Simulation summary

The reaction O-SiMe2(NMe2)* + H2O → O-SiMe2(OH)* + HNMe2 (co-reactant's ligand exchange; following O-H* + SiMe2(NMe2)2 → O-SiMe2(NMe2)* + HNMe2; the grafted Si is bonded to one O of the surface) on hydroxylated (101) surface of α-cristobalite SiO2, 4.9 OH nm⁻², all single silanols (1.63 nm² cell) was studied in RPBE//r²SCAN+rVV10 (remark: r2SCAN+rVV10 missed its lab check on barriers; a higher saddle may lie on the way), where its activation barrier (from the adsorbed state) equals 1.06 eV, its transition-state energy (relative to the separated reactants) equals 0.71 eV and its reverse barrier (from the adsorbed products) equals 1.00 eV.